Computed values

PbLuCuSe$_{3}$ in Cmcm, no. 63 by DFT (r2SCAN) -> electronic permittivity 10.37, lowest optical vibration at Γ 5 cm⁻¹, highest vibration at Γ, with the longitudinal shift 197 cm⁻¹
NaUO2(BO3) in Cm by DFT (r2SCAN) -> electronic permittivity 3.55
PdSnS in Pca21 by DFT (r2SCAN) -> electronic permittivity 22.97
KTlSb2Te4 in R-3m by DFT (r2SCAN) -> electronic permittivity 17.19
Sc$_{2}$WO$_{6}$ in P2$_{1}$2$_{1}$2, no. 18 by DFT (r2SCAN) -> electronic permittivity 4.85, lowest optical vibration at Γ 61 cm⁻¹, highest vibration at Γ, with the longitudinal shift 849 cm⁻¹, mean frequency of the polar vibrations 205 cm⁻¹
HgIn$_{2}$S$_{4}$ in Fd-3m, no. 227 by DFT (r2SCAN) -> electronic permittivity 7.71, lowest optical vibration at Γ 46 cm⁻¹, highest vibration at Γ, with the longitudinal shift 351 cm⁻¹, mean frequency of the polar vibrations 81 cm⁻¹
HfTiO4 in Cmm2 by DFT (r2SCAN) -> electronic permittivity 5.19, lowest optical vibration at Γ 131 cm⁻¹, highest vibration at Γ, with the longitudinal shift 836 cm⁻¹
matlockite-type BiOCl by DFT (r2SCAN) -> electronic permittivity 5.58
AgVO$_{3}$ in R3c, no. 161 by DFT (r2SCAN) -> electronic permittivity 6.94, lowest optical vibration at Γ 80 cm⁻¹, highest vibration at Γ, with the longitudinal shift 886 cm⁻¹, mean frequency of the polar vibrations 195 cm⁻¹
KNaTe in Pnma, no. 62 by DFT (r2SCAN) -> electronic permittivity 4.00
beta-ZnMoO$_{4}$ by DFT (LDA) -> electronic permittivity 6.28, lowest optical vibration at Γ 104 cm⁻¹, highest vibration at Γ, with the longitudinal shift 889 cm⁻¹, total width of the hyperbolic ranges 580 cm⁻¹
RaHfS3 in I4/mcm by DFT (r2SCAN) -> electronic permittivity 7.77
OsAsTe in P2$_{1}$/c, no. 14 by DFT (r2SCAN) -> electronic permittivity 16.21, lowest optical vibration at Γ 101 cm⁻¹, top vibration frequency 309 cm⁻¹
CaZnSi in F-43m, no. 216 by hybrid DFT (HSE06) -> electronic permittivity 13.13, lowest optical vibration at Γ 157 cm⁻¹, highest vibration at Γ, with the longitudinal shift 335 cm⁻¹
Li3NbO4 in Pmn21 by DFT (r2SCAN) -> electronic permittivity 3.07, lowest optical vibration at Γ 116 cm⁻¹, highest vibration at Γ, with the longitudinal shift 867 cm⁻¹
Ca$_{2}$ScSbO$_{6}$ in R3, no. 146 by DFT (r2SCAN) -> electronic permittivity 3.85, lowest optical vibration at Γ 116 cm⁻¹, highest vibration at Γ, with the longitudinal shift 766 cm⁻¹, mean frequency of the polar vibrations 164 cm⁻¹
LaTa$_{2}$O$_{5}$N in P4/mmm, no. 123 by DFT (r2SCAN) -> electronic permittivity 5.81, lowest optical vibration -71 cm⁻¹, highest vibration at Γ, with the longitudinal shift 956 cm⁻¹, largest principal refractive index 2.49, largest principal Born charge of Ta 9.91 e
BaB$_{2}$P$_{4}$ in C2, no. 5 by DFT (r2SCAN) -> electronic permittivity 7.68
delafossite CuBO$_{2}$ by hybrid DFT (HSE06) -> electronic permittivity 6.53, lowest optical vibration at Γ -319 cm⁻¹, highest vibration at Γ, with the longitudinal shift 1129 cm⁻¹
TlHCO$_{2}$ in C2/c, no. 15 by DFT (r2SCAN) -> electronic permittivity 3.10, lowest optical vibration at Γ -26 cm⁻¹, highest vibration at Γ, with the longitudinal shift 2871 cm⁻¹
HgPdS$_{2}$ in P2$_{1}$/c, no. 14 by DFT (r2SCAN) -> electronic permittivity 11.16
ZrGeO$_{4}$ in P-42$_{1}$m, no. 113 by DFT (PBE) -> electronic permittivity 5.02, lowest optical vibration at Γ 82 cm⁻¹, highest vibration at Γ, with the longitudinal shift 768 cm⁻¹
NbO$_{2}$(ClO$_{2}$) in Cc, no. 9 by DFT (r2SCAN) -> electronic permittivity 4.68
InB$_{5}$O$_{8}$(OH)$_{2}$ in C2, no. 5 by DFT (r2SCAN) -> electronic permittivity 2.97, lowest optical vibration at Γ 167 cm⁻¹, highest vibration at Γ, with the longitudinal shift 2235 cm⁻¹, mean frequency of the polar vibrations 310 cm⁻¹